Relaxed structures from a DFT study of Mg on Al's site next to Mg on Al's site in Al2O3 (R-3c)

They can include metastable forms and reference structures, such as a clean host or a free molecule. Learned potentials proposed many of the starting structures, and made any amorphous part.

A periodic cell (Al74Mg2O114, net moment 2 μB), relaxed in HSEsol:
190
Lattice="4.73 10.9236 -4.3021 7.0951 -9.5581 -4.3021 -11.8251 -1.3654 -4.3021" pbc="T T T"
O -0.726 -1.477 -11.837
O 1.653 0.109 -11.821
O -0.918 1.366 -11.832
Al 0.002 0 -10.998
Al 0 -2.733 -10.522
Al -2.365 1.371 -10.521
Al 2.372 1.373 -10.507
O -1.641 -5.348 -9.682
O -3.812 -4.098 -9.674
O 0.917 -4.097 -9.684
O -1.638 -2.844 -9.687
O 3.082 -2.843 -9.67
O -4.009 -1.255 -9.685
O 0.722 -1.254 -9.681
O -1.45 0.002 -9.688
O -4.014 1.252 -9.693
O 0.72 1.256 -9.679
O -1.639 2.843 -9.675
O 3.074 2.862 -9.661
O -3.813 4.094 -9.681
O 0.91 4.101 -9.674
O -1.641 5.353 -9.679
O 5.456 -1.273 -9.63
O 3.251 0.041 -9.601
O 5.42 1.343 -9.498
Al -2.361 -1.367 -8.857
Al -4.728 -5.461 -8.846
Al 0.003 -5.458 -8.85
Al 2.351 -1.367 -8.829
Al 7.091 -1.383 -8.844
Al -4.73 2.731 -8.848
Al -0.003 2.726 -8.841
Al 4.666 2.841 -8.778
Al -2.4 6.796 -8.819
Al -4.732 -8.186 -8.362
Al -2.358 -4.101 -8.373
Al 2.366 -4.096 -8.365
Al -4.729 0.002 -8.367
Al -0.001 0.002 -8.368
Al 9.453 -0.014 -8.379
Al -2.362 4.079 -8.361
Al 2.328 4.106 -8.36
Al -4.742 8.178 -8.366
Al 4.685 -0.022 -8.331
O -3.075 -2.621 -7.551
O 6.177 2.717 -7.562
O -3.144 7.947 -7.557
O -0.952 -9.466 -7.517
O -3.112 -8.289 -7.518
O -5.456 -6.705 -7.526
O -0.728 -6.696 -7.534
O -3.284 -5.458 -7.53
O 1.448 -5.459 -7.533
O -5.456 -4.194 -7.516
O -0.722 -4.202 -7.533
O 4.009 -4.205 -7.529
O 1.638 -2.621 -7.525
O 6.375 -2.625 -7.51
O -5.649 -1.365 -7.532
O -0.914 -1.366 -7.537
O 3.797 -1.375 -7.502
O 8.539 -1.371 -7.516
O -3.084 -0.111 -7.546
O 1.624 -0.117 -7.506
O 6.359 -0.098 -7.537
O -5.457 1.473 -7.531
O -0.724 1.477 -7.533
O 3.985 1.492 -7.477
O 8.729 1.476 -7.543
O -3.286 2.719 -7.54
O 1.441 2.73 -7.521
O -5.456 3.979 -7.535
O -0.722 3.978 -7.526
O 3.981 4.002 -7.505
O 8.746 3.998 -7.505
O -3.086 5.522 -7.518
O -7.823 5.569 -7.531
O 1.636 5.575 -7.526
O -5.661 6.813 -7.533
O -0.908 6.809 -7.532
Al -7.096 -6.819 -6.684
Al -2.365 -6.822 -6.697
Al 2.367 -6.833 -6.704
Al -4.703 -2.713 -6.728
Al 0.002 -2.73 -6.694
Al 4.729 -2.736 -6.683
Al 9.461 -2.732 -6.693
Al -7.099 1.374 -6.691
Al -2.361 1.364 -6.704
Al 2.346 1.362 -6.676
Al 7.102 1.356 -6.691
Al -4.728 5.459 -6.694
Al -0.006 5.453 -6.68
Al 4.733 5.468 -6.683
Mg -2.427 9.493 -6.746
Mg 2.426 -9.493 -6.159
Al -4.734 -5.468 -6.222
Al 0.005 -5.453 -6.226
Al 4.727 -5.459 -6.212
Al -7.103 -1.357 -6.215
Al -2.347 -1.363 -6.23
Al 2.36 -1.364 -6.202
Al 7.098 -1.374 -6.214
Al -9.462 2.732 -6.212
Al -4.73 2.735 -6.222
Al -0.003 2.729 -6.211
Al 4.702 2.712 -6.177
Al -2.368 6.832 -6.201
Al 2.364 6.821 -6.208
Al 7.095 6.819 -6.221
O 0.907 -6.81 -5.373
O 5.661 -6.813 -5.372
O -1.637 -5.576 -5.379
O 7.822 -5.569 -5.374
O 3.085 -5.523 -5.387
O -8.747 -3.998 -5.4
O -3.982 -4.002 -5.4
O 0.721 -3.979 -5.38
O 5.455 -3.98 -5.371
O -1.442 -2.731 -5.384
O 3.285 -2.719 -5.366
O -8.73 -1.477 -5.363
O -3.986 -1.493 -5.429
O 0.723 -1.478 -5.372
O 5.456 -1.473 -5.374
O -6.36 0.098 -5.369
O -1.625 0.116 -5.4
O 3.083 0.111 -5.359
O -8.54 1.371 -5.389
O -3.798 1.374 -5.404
O 0.913 1.366 -5.369
O 5.648 1.364 -5.373
O -6.376 2.625 -5.395
O -1.639 2.621 -5.381
O 3.074 2.621 -5.354
O -4.01 4.205 -5.376
O 0.721 4.201 -5.373
O 5.455 4.193 -5.389
O -1.449 5.459 -5.372
O 3.283 5.458 -5.375
O 0.727 6.695 -5.371
O 5.455 6.704 -5.379
O 3.111 8.289 -5.387
O 0.951 9.466 -5.388
O 3.143 -7.947 -5.348
O -6.178 -2.718 -5.343
Al -4.686 0.022 -4.574
Al 4.741 -8.178 -4.539
Al -2.329 -4.107 -4.546
Al 2.361 -4.079 -4.544
Al -9.454 0.013 -4.527
Al 0 -0.003 -4.538
Al 4.728 -0.002 -4.538
Al -2.367 4.095 -4.54
Al 2.357 4.1 -4.532
Al 4.731 8.185 -4.543
Al 2.399 -6.797 -4.086
Al -4.667 -2.841 -4.128
Al 0.002 -2.727 -4.064
Al 4.729 -2.731 -4.057
Al -7.092 1.383 -4.061
Al -2.352 1.366 -4.076
Al -0.004 5.458 -4.056
Al 4.727 5.461 -4.06
Al 2.36 1.366 -4.048
O -5.421 -1.343 -3.407
O -3.252 -0.042 -3.305
O -5.457 1.273 -3.275
O 1.64 -5.354 -3.227
O -0.911 -4.101 -3.231
O 3.812 -4.094 -3.224
O -3.075 -2.863 -3.244
O 1.638 -2.844 -3.23
O -0.721 -1.256 -3.227
O 4.013 -1.253 -3.212
O 1.449 -0.002 -3.218
O -0.723 1.253 -3.225
O 4.008 1.255 -3.22
O -3.083 2.843 -3.236
O 1.637 2.843 -3.218
O -0.918 4.096 -3.222
O 3.811 4.098 -3.231
O 1.64 5.348 -3.223
Al -2.373 -1.374 -2.398
Al 2.364 -1.371 -2.384
Al -0.001 2.732 -2.383
Al -0.003 -0.001 -1.907
O 0.917 -1.367 -1.073
O -1.653 -0.11 -1.085
O 0.725 1.476 -1.069

A periodic cell (Al74Mg2O114, charge -1, net moment 1 μB), relaxed in HSEsol:
190
Lattice="4.73 10.9236 -4.3021 7.0951 -9.5581 -4.3021 -11.8251 -1.3654 -4.3021" pbc="T T T"
O -0.721 -1.479 -11.83
O 1.652 0.108 -11.825
O -0.916 1.366 -11.832
Al 0.007 0.002 -10.998
Al 0.003 -2.732 -10.521
Al -2.364 1.366 -10.525
Al 2.387 1.367 -10.514
O -1.642 -5.347 -9.68
O -3.81 -4.101 -9.672
O 0.918 -4.095 -9.681
O -1.635 -2.844 -9.681
O 3.083 -2.844 -9.672
O -4.008 -1.257 -9.684
O 0.727 -1.253 -9.681
O -1.446 0 -9.686
O -4.012 1.251 -9.692
O 0.727 1.255 -9.68
O -1.638 2.838 -9.677
O 3.075 2.864 -9.662
O -3.813 4.088 -9.683
O 0.909 4.102 -9.673
O -1.643 5.343 -9.681
O 5.458 -1.276 -9.621
O 3.267 0.038 -9.616
O 5.429 1.348 -9.489
Al -4.731 -5.461 -8.841
Al 0.003 -5.458 -8.846
Al -2.363 -1.368 -8.85
Al 2.36 -1.362 -8.837
Al 7.1 -1.372 -8.849
Al -4.729 2.727 -8.843
Al -0.001 2.726 -8.844
Al 4.666 2.84 -8.777
Al -2.382 6.812 -8.84
Al -4.734 -8.189 -8.364
Al -2.364 -4.097 -8.366
Al 2.365 -4.095 -8.365
Al -4.73 -0.004 -8.363
Al -0.001 0.002 -8.369
Al 4.693 -0.026 -8.351
Al 9.46 -0.018 -8.376
Al -2.362 4.082 -8.362
Al 2.329 4.114 -8.361
Al -4.736 8.177 -8.369
O 6.173 2.719 -7.553
O -3.146 7.946 -7.565
O -0.961 -9.459 -7.525
O -3.116 -8.287 -7.519
O -5.456 -6.71 -7.527
O -0.731 -6.692 -7.534
O -3.284 -5.459 -7.526
O 1.447 -5.454 -7.528
O -5.451 -4.208 -7.532
O -0.724 -4.199 -7.531
O 4.009 -4.201 -7.531
O -3.084 -2.622 -7.543
O 1.638 -2.619 -7.527
O 6.379 -2.626 -7.508
O -5.649 -1.368 -7.537
O -0.915 -1.367 -7.538
O 3.798 -1.373 -7.505
O 8.547 -1.377 -7.504
O -3.083 -0.111 -7.548
O 1.626 -0.115 -7.512
O 6.362 -0.1 -7.533
O -5.456 1.475 -7.537
O -0.723 1.48 -7.535
O 3.986 1.49 -7.48
O 8.736 1.477 -7.532
O -3.283 2.718 -7.537
O 1.443 2.733 -7.523
O -5.453 3.978 -7.534
O -0.72 3.982 -7.527
O 3.979 4.002 -7.505
O 8.745 3.995 -7.511
O -3.085 5.522 -7.522
O -7.819 5.565 -7.526
O 1.635 5.576 -7.522
O -5.659 6.811 -7.534
O -0.915 6.822 -7.528
Mg -2.357 9.501 -6.819
Al -7.093 -6.824 -6.686
Al -2.367 -6.823 -6.697
Al 2.367 -6.845 -6.702
Al -4.724 -2.726 -6.693
Al 0 -2.726 -6.692
Al 4.732 -2.734 -6.686
Al 9.463 -2.734 -6.687
Al -7.095 1.362 -6.688
Al -2.365 1.36 -6.696
Al 2.349 1.363 -6.679
Al 7.103 1.356 -6.691
Al -4.722 5.456 -6.695
Al -0.008 5.466 -6.686
Al 4.733 5.469 -6.683
Mg 2.413 -9.566 -6.216
Al -4.734 -5.457 -6.214
Al 0 -5.452 -6.222
Al 4.725 -5.462 -6.216
Al -7.087 -1.366 -6.202
Al -2.359 -1.361 -6.223
Al 2.362 -1.365 -6.206
Al 7.101 -1.375 -6.215
Al -9.46 2.733 -6.214
Al -4.73 2.722 -6.211
Al -0.003 2.733 -6.214
Al 4.707 2.711 -6.18
Al -2.366 6.845 -6.211
Al 2.368 6.834 -6.212
Al 7.097 6.816 -6.222
O 3.125 -7.976 -5.353
O 0.901 -6.804 -5.366
O 5.658 -6.818 -5.375
O -1.646 -5.567 -5.376
O 7.82 -5.567 -5.377
O 3.086 -5.532 -5.386
O -8.747 -4.002 -5.406
O -4.001 -3.99 -5.382
O 0.721 -3.977 -5.38
O 5.453 -3.984 -5.374
O -6.182 -2.753 -5.398
O -1.443 -2.727 -5.383
O 3.284 -2.724 -5.371
O -8.728 -1.478 -5.366
O -3.991 -1.484 -5.424
O 0.726 -1.477 -5.375
O 5.456 -1.476 -5.377
O -6.371 0.119 -5.39
O -1.613 0.118 -5.412
O 3.084 0.111 -5.366
O -8.548 1.377 -5.392
O -3.803 1.363 -5.395
O 0.917 1.368 -5.374
O 5.649 1.362 -5.373
O -6.381 2.635 -5.4
O -1.638 2.625 -5.382
O 3.077 2.623 -5.358
O -4.01 4.204 -5.375
O 0.722 4.204 -5.374
O 5.455 4.194 -5.387
O -1.448 5.462 -5.374
O 3.284 5.461 -5.375
O 0.731 6.699 -5.369
O 5.46 6.702 -5.378
O 3.129 8.285 -5.383
O 0.993 9.471 -5.345
Al 4.731 -8.189 -4.55
Al -2.362 -4.088 -4.54
Al 2.361 -4.084 -4.545
Al -9.45 0.016 -4.528
Al -4.71 -0.013 -4.51
Al 0 -0.001 -4.539
Al 4.727 -0.004 -4.532
Al -2.366 4.099 -4.542
Al 2.359 4.102 -4.534
Al 4.738 8.185 -4.542
Al 2.395 -6.809 -4.09
Al -4.722 -2.732 -4.073
Al -0.002 -2.729 -4.063
Al 4.731 -2.732 -4.059
Al -7.088 1.381 -4.067
Al -2.35 1.37 -4.075
Al 2.363 1.366 -4.052
Al -0.002 5.463 -4.06
Al 4.73 5.458 -4.058
O -5.372 -1.268 -3.32
O -3.193 -0.002 -3.296
O -5.463 1.306 -3.28
O 1.642 -5.357 -3.227
O -0.909 -4.104 -3.232
O 3.814 -4.098 -3.227
O -3.068 -2.858 -3.237
O 1.638 -2.846 -3.232
O -0.712 -1.254 -3.226
O 4.006 -1.254 -3.228
O 1.454 -0.002 -3.221
O -0.706 1.261 -3.232
O 4.005 1.252 -3.227
O 1.639 2.846 -3.222
O -3.079 2.854 -3.234
O -0.914 4.1 -3.224
O 3.812 4.095 -3.232
O 1.642 5.348 -3.223
Al -2.375 -1.359 -2.399
Al 2.369 -1.372 -2.387
Al 0.002 2.734 -2.386
Al 0.003 0.001 -1.91
O 0.923 -1.367 -1.074
O -1.631 -0.108 -1.075
O 0.73 1.479 -1.071
